Calculated properties

PBEsol run on interstitial O in a stack of monoclinic HfO2(010) between W(110) electrodes with 5.6 more O per nm², 1.3 Å from the electrode's outer plane at interface 2, 9.4×10¹³ per cm² (remark: one site in one model) finished: change in the electrode's Bader electron count caused by the defect = -1.01, Bader charge on O = -1.21 e
LDA run on monoclinic (P21/c) HfO2 with Al on 18.8% of the cation sites and compensating vacancies on 4.69% of the O sites, stress-free, one quasi-random Hf26Al6O61 cell (remark: not checked against measurements) finished: mean high-frequency relative permittivity = 4.63
r2SCAN run on monoclinic HfO2 (P21/c), Sn on Hf's site next to a vacancy of O, charge +2, on the O site with 3 Hf at 2.04 to 2.14 Å (remark: such values missed their lab check) finished: O 1s initial-state CLS (binding-energy scale, perfect-crystal reference) of one atom at a distance of 5.1 Å from the defect centre = 0.71 eV
transition-state theory on rev-vdW-DF2//r2SCAN+rVV10 run on clean ruthenium (0001) surface, reaction HfCp2Cl2 → C10H9Cl2Hf* + H* (by C-H scission; HfCp2Cl2 = dichlorobis(cyclopentadienyl)hafnium) at a full inhibitor layer of aniline (bound by aniline → C6H6N* + ½ H2; 1.9 per nm²), lateral cell area 1.57 nm², under 10 Pa of gas (remark: not checked against measurements; with estimated vibrations) finished: Arrhenius activation energy at 250 °C, relative to the adsorbed state = 0.53 eV, lg(k/s⁻¹) for the reaction starting from the adsorbed state, 250 °C = 8.0, log10 k_r (reverse reaction, k_r in s⁻¹) at 250 °C = 8.4, log10 of the reactive sticking coefficient at 250 °C = -1.8
HISS run on interstitial H near the interface of SiO2 on Si(001) (model 2), 0.1 Å into the Si from interface 2, bonded to 2 Si at charge +1, bonded to 1 Si at charge -1 (remark: one site in one model; includes a wider rearrangement of the stack; the same calculation in HSE06 missed its lab check) finished: effective correlation energy U (negative for negative-U behavior), charge state 0 = 0.44 eV
HSE06 run on an N dangling bond (backed by three Ga) with added H near the interface of SiO2 on the polar faces of GaN, 1.1 Å into the GaN from interface 2, the N face, (000-1), of GaN against SiO2 (remark: one site in one model; a lower structure may be missing; not checked against measurements) finished: final-minus-initial energy of the passivation reaction, exchanging atoms with molecular H2, at E_F = E_v + E_g/2 of GaN = -2.71 eV
B3LYP-D4/C-PCM run on second transition state in the aqueous cleavage of the Si-H bond of Si(GeH3)(OH)2-H (a cluster model of SiGe) by HF2⁻, 3 further explicit waters, etchant at 1 mol/L, associative path; at this point: Si-H breaks and H transfer finished: distance between the central Si and the leaving H = 1.845 Å, magnitude of the imaginary wavenumber = 340 cm⁻¹
r2SCAN run on diamond cubic Si (Fd-3m), nitrogen interstitial, ground-state configuration in each charge state finished: minimum principal component of the elastic dipole tensor, charge state -1, Fermi level at the valence band maximum (positive for expansion) = 0.3 eV, intermediate principal value of the force dipole tensor (elastic dipole, positive for dilation of the crystal) in the -1 charge state, E_F at the valence band top = 0.4 eV, largest elastic dipole eigenvalue at charge -1, Fermi energy at the valence-band maximum (positive if the lattice expands) = 17.9 eV
r2SCAN run on In-Ga-Zn oxide (amorphous, 5:1:6 metal atomic ratio), Zn atom (bonded to 4 O at 1.87 to 2.11 Å), defect-free, melt-quenched sample 3 (remark: such values missed their lab check; a learned potential made the glass) finished: ⁶⁷Zn NMR quadrupolar coupling parameter C_Q = -20.6 MHz, asymmetry parameter η of the electric field gradient tensor = 0.61
PBE0-D3(BJ)//ωB97X-D3(BJ) run on gas-phase dissociation Rh(acac)(cod) → Rh(cod) + acac, acac: acetylacetonato, cod: 1,5-cyclooctadiene (remark: not checked against measurements) finished: bond dissociation energy (BDE) at 0 K = 4.22 eV
r2SCAN run on amorphous In-Ga-Zn oxide (In:Ga:Zn = 2:1:1), In atom (bonded to 5 O; to 6 O without the defect; 3.33 Å from the defect) at an O vacancy holding one H (charge +1; as H on metal; the missing O was bonded to 3 In and 1 Ga; nearest metals In at 2.0 Å, Ga at 2.0 Å, In at 2.7 Å, In at 3.3 Å and Ga at 3.6 Å) (remark: not checked against measurements; a learned potential made the glass; without the cell's charged background, about 0.2 eV higher per unit of positive charge; with the core hole its sign may differ) finished: initial-state In 1s core-level binding energy shift relative to the In average in the defect-free film = 0.13 eV, initial-state indium 1s core-electron binding energy minus that of the same atom without the defect = 0.37 eV
RPBE on r2SCAN geometries run on CuAl2 (I4/mcm), dissolved Au, rich limits set by the pure elements or spontaneous vacancies, ignoring other compounds (remark: the same calculation in r2SCAN missed its lab check; this route is in doubt) finished: equilibrium activation energy for diffusion by the Al vacancy mechanism, relative to its most stable site (Cu-rich limit) = 1.34 eV, Al-rich equilibrium activation enthalpy of diffusion via V_Al, with its most stable site as the zero of energy = 2.22 eV
rev-vdW-DF2 run on bare (111) surface of Cu2O, ordered monolayer of the thiol C11H24OS (R-SH → RS* + H*, R = 11-hydroxyundecyl, H* on a surface anion), coverage 4.84 molecules nm⁻², 3 per surface cell (remark: this kind of calculation missed its lab check; such tilts were far too large; a non-stoichiometric surface may be more stable; the molecules pull a cation off the surface, and may etch it) finished: average tilt of the tails away from the perpendicular to the surface = 31.3 degrees
r2SCAN-D4//ωB97X-D3(BJ) run on the gas-phase dissociation BMe3(PH3) → BMe3 + PH3 (remark: not checked against measurements) finished: bond dissociation energy (BDE) at 0 K = 0.08 eV
optB88-vdW//rev-vdW-DF2 run on Mo(CH3NCH2)(N(CH3)2) adsorbed on Mo/N-terminated β-Mo2N(001) (remark: the same calculation in rev-vdW-DF2 missed its lab check) finished: formation energy ΔE_f with respect to solid molybdenum and gaseous CH4, NH3 and H2 = 2.10 eV
rev-vdW-DF2 on r2SCAN+rVV10 geometries run on Li adatom on suspended single-layer 1H-MoS2 with a single Nb_Mo substitution (remark: not checked against measurements) finished: penetration barrier through the sheet from the landing site = 5.58 eV